zinc blende Zn0.67Mg0.33O with Si on 2.08% of the cation sites and compensating vacancies on 2.08% of the cation sites, stress-free, one quasi-random Zn30Mg16SiO48 cell by r²SCAN+rVV10 → O effective coordination number 3.8, mean bond length at O sites 1.942 Å
nonpolar orthorhombic Pbcn polymorph of HfO2 at cation fractions of 3.12% Mg and 3.12% W, no applied stress, one SQS realization with cell contents Hf30MgWO64 by r²SCAN+rVV10 → O effective coordination number 2.9, mean bond length at O sites 2.069 Å
polar orthorhombic (Pca21) Hf0.75Zr0.25O2 with Y on 12.5% of the cation sites and compensating vacancies on 3.12% of the O sites, stress-free, one quasi-random Hf21Zr7Y4O62 cell by r²SCAN+rVV10 → O effective coordination number 3.4, mean bond length at O sites 2.141 Å
nonpolar orthorhombic Pbcn polymorph of HfO2 at cation fractions of 3.12% Mg and 6.25% Ta, no applied stress, one SQS realization with cell contents Hf29Ta2MgO64 by r²SCAN+rVV10 → O effective coordination number 2.9, mean bond length at O sites 2.072 Å
tetragonal (P42/nmc) HfO2 with Sc on 6.25% of the cation sites and Mo on 3.12% of the cation sites, stress-free, one quasi-random Hf29Sc2MoO64 cell by r²SCAN+rVV10 → O effective coordination number 3.2, mean bond length at O sites 2.117 Å
antipolar o-HfO2 (Pbca) with 6.25% of cation sites occupied by Ca and 6.25% by W, no applied stress, one SQS realization with cell contents Hf28Ca2W2O64 by r²SCAN+rVV10 → O effective coordination number 3.3, mean bond length at O sites 2.118 Å
rs-Zn0.67Mg0.33O with 4.17% Ti and 4.17% charge-compensating vacancies on the cation sites, no applied stress, one SQS realization with cell contents Zn28Mg16Ti2O48 by r²SCAN+rVV10 → O effective coordination number 5.6, mean bond length at O sites 2.104 Å
monoclinic (P21/c) HfO2 with Ga on 9.38% of the cation sites and V on 9.38% of the cation sites, stress-free, one quasi-random Hf26Ga3V3O64 cell by r²SCAN+rVV10 → O effective coordination number 3.0, mean bond length at O sites 2.049 Å
Na/Al co-substituted ZnO in the layered hexagonal phase, kept flat, with cation-site fractions of 8.33% and 8.33%, respectively, no applied stress, one SQS realization with cell contents Zn40Na4Al4O48 by r²SCAN+rVV10 → O effective coordination number 4.3, mean bond length at O sites 2.010 Å
polar Pca2₁ HfO2 with cation-site fractions of 6.25% Y and 6.25% Ta, on a (001) polar-phase template at -2% epitaxial strain, in its own energetically favored orientation, one Hf28Y2Ta2O64 quasirandom configuration by r²SCAN+rVV10 → O effective coordination number 3.4, mean bond length at O sites 2.127 Å
polar Pca2₁ HfO2 with cation-site fractions of 6.25% La and 6.25% V, no applied stress, one SQS realization with cell contents Hf28La2V2O64 by r²SCAN+rVV10 → O effective coordination number 3.1, mean bond length at O sites 2.099 Å
Pca2₁ Hf0.25Zr0.75O2 with 6.25% Ga on cation sites, compensated by vacancies on 1.56% of O sites, no applied stress, one SQS realization with cell contents Zr23Hf7Ga2O63 by r²SCAN+rVV10 → O effective coordination number 3.3, mean bond length at O sites 2.124 Å